Computed values

A W–H defect pair (W(Hf)–H(i)) in monoclinic hafnia (charge -1, spin 1, about C1 symmetry, nucleus: Hf with 7 O at 2.03 to 2.27 Å, 3.3 Å from the atom with the most spin) was studied in r2SCAN on HSE06 geometries, where its net spin on the atom (in its Voronoi cell) equals 0.006 electrons.